First-principles data

Task: estimate the HSE06 hybrid DFT result for a (10-10)-oriented surface of MgNi2In (P63/mmc) (7.4 Å film) (remark: doubtful).
Answer: DOS near EF (about ±0.2 eV) 0.486 states/eV per atom

When GaAs (F-43m) is measured, the band gap is 1.43 eV (zincblende).
Q: What does DD-RSH-CAM give for zinc-blende GaAs (F-43m)?
A: The calculated widest band gap in the vicinity of the Fermi level is 1.253 eV and the calculated HOMO-LUMO gap is 1.253 eV.

Q: What does r2SCAN meta-GGA give for a neutral Fe vacancy (site 3 of 3) in Fe7Ga (I4/mmm) (32-atom cell)?
A: The DOS near EF (about ±0.4 eV) is 0.592 states/eV per atom, the near-EF spin polarization is -44.87 %, the net spin magnetisation per cell is 69.54 Bohr magnetons and the largest local spin magnetic moment μ_spin is 2.839 Bohr magnetons.

Task: estimate the DFT-LDA result for As at the S position (As(S)) (site 2 of 6) in Mg3Cd4S6Se (Cm) (1 in 12) (remark: doubtful: it includes the strain energy of another functional's geometry).
Answer: ΔE_sub 3.39 eV

Q: What does DFT-LDA give for a (100)-oriented surface of Rb2PdSe2 (Immm) (5.7 Å film) (remark: doubtful: it includes the strain energy of another functional's geometry)?
A: The γ_surf is 0.81 J/m2.

Q: What does DFT (PBEsol) give for a neutral H interstitial in LaRh2ZnSi (P4/nmm) (30-atom cell)?
A: The DOS near EF (about ±0.4 eV) is 0.436 states/eV per atom.

Q: What does DFT (PBEsol) give for the (110) surface of NbFe4Pt5 (P4/mmm) (7.7 Å film)?
A: The DOS near EF (about ±0.2 eV) is 1.085 states/eV per atom, the near-EF spin polarization is -34.29 % and the largest local spin magnetic moment μ_spin is 3.141 Bohr magnetons.

Task: estimate the DFT (PBEsol) result for a neutral Al-on-As antisite defect (Al(As)) (site 4 of 4) in GaAl7As4Sb4 (R3m) (48-atom cell).
Answer: mean radial shift ⟨Δr⟩ of the defect's first neighbours (negative if inward) 0.060 Å and maximum host-atom displacement 0.107 Å

Task: estimate the HSE06 hybrid DFT result for Be at the Mg position (Be(Mg)) (site 2 of 2) in Mg2Cd3Zn3S8 (Pm) (1 in 4).
Answer: calculated widest band gap in the vicinity of the Fermi level 2.879 eV and calculated HOMO-LUMO gap 2.879 eV

Q: What does DFT (PBEsol) give for Sc5Co4Ga (P4/mmm)?
A: The unit-cell edge length a is 3.115 Å, the lattice parameter c is 15.75 Å, the ρ is 5.763 g/cm³, the mean nearest-neighbour (NN) spacing is 2.678 Å and the shortest interatomic distance is 2.642 Å.

Task: estimate the HSE06 hybrid DFT result for Al at the Sn position (Al(Sn)) in Ti2NbSn (Fm-3m) (1 in 8).
Answer: DOS near EF (about ±0.4 eV) 0.608 states/eV per atom

Q: What does DFT (PBEsol) give for Co3GaAl2In (C2/m)?
A: The total magnetic moment per atom is 0.12 μ_B/atom.

Task: estimate the HSE06+D3(BJ) result for Ge at the Ga position (Ge(Ga)) in Pt3GaO8 (R-3m) (1 in 4).
Answer: DOS near EF (about ±0.4 eV) 0.384 states/eV per atom

Task: estimate the HSE06+D3(BJ) result for Hf2SnS3Se3 (P3m1).
Answer: calculated widest band gap in the vicinity of the Fermi level 0.925 eV and calculated HOMO-LUMO gap 0.925 eV

Task: estimate the HSE06 hybrid DFT result for a (11-20)-oriented surface of NaIrS2 (P-3m1) (3.6 Å film) (remark: doubtful: it includes the strain energy of another functional's geometry).
Answer: γ_surf 1.06 J/m2

Task: estimate the r2SCAN meta-GGA result for a (11-20)-oriented surface of In2Al3P5 (R3m) (4.0 Å film).
Answer: EA 3.59 eV